Computed values

| crystal | space group | case | functional | result |
|---|---|---|---|---|
| orthorhombic Y3GeO7 | C2221, no. 20 | - | r2SCAN | compression modulus 160 GPa |
| orthorhombic zinc silicon nitride | - | temperature: 300, mass of: Si, mass: 72.6 | Boltzmann equation in r²SCAN, with Si's mass set to 72.6 | average lattice thermal conductivity at 300 K (BTE, r2SCAN) with the atomic mass of one element changed 58.90 W/(m·K); largest eigenvalue of κ_lat (r2SCAN, phonon BTE, T = 300 K, one element's mass altered) 64.06 W/(m·K); κ_lat along the lowest-conductivity axis (T = 300 K, BTE, r²SCAN, mass of one atomic species changed) 54.28 W/(m·K); κ_lat anisotropy ratio (max/min) at 300 K from the r2SCAN phonon BTE with mass substitution on a single element 1.18; isotopically pure average lattice thermal conductivity at 300 K (r2SCAN, BTE, one element's mass changed) 61.64 W/(m·K); mean phonon Γ/ω at 300 K (r2SCAN BTE, atomic mass of one species altered) 0.70 % |
| tetragonal AgZn2InTe4 | I-42m, no. 121 | - | r²SCANh | theoretical lowest direct bandgap 1.58 eV; theoretical fundamental gap including spin–orbit effects 1.33 eV; calculated density 5.76 g/cc; decomposition energy (negative if stable) 10 meV/atom |
| half-Heusler TiPtSn | F-43m | temperature: 300, mass of: Pt, mass: 106.4 | Boltzmann equation in r²SCAN, with Pt's mass set to 106.4 | average lattice thermal conductivity at 300 K (BTE, r2SCAN) with the atomic mass of one element changed 17.89 W/(m·K); largest eigenvalue of κ_lat (r2SCAN, phonon BTE, T = 300 K, one element's mass altered) 17.89 W/(m·K); κ_lat along the lowest-conductivity axis (T = 300 K, BTE, r²SCAN, mass of one atomic species changed) 17.89 W/(m·K); κ_lat anisotropy ratio (max/min) at 300 K from the r2SCAN phonon BTE with mass substitution on a single element 1.00; isotopically pure average lattice thermal conductivity at 300 K (r2SCAN, BTE, one element's mass changed) 18.40 W/(m·K); mean phonon Γ/ω at 300 K (r2SCAN BTE, atomic mass of one species altered) 0.56 % |
| triclinic CuZn3InS5(010) slab | P1, no. 1 | - | r2SCAN | surface energy 0.46 J/m² |
| tetragonal RbGa3 | I-4m2, no. 119 | - | r²SCAN+rVV10 | mean atomic volume 24.2 A^3/atom |
| orthorhombic Tl2SeS | Fmmm, no. 69 | - | the Bethe-Salpeter equation for an X-ray absorption spectrum (on r²SCAN's bands) | BSE absorption cross-section at the first S K-edge peak 0.30 Mb |
| orthorhombic Y3CBi | Cmcm, no. 63 | - | r2SCAN | E_f -0.71 eV per atom |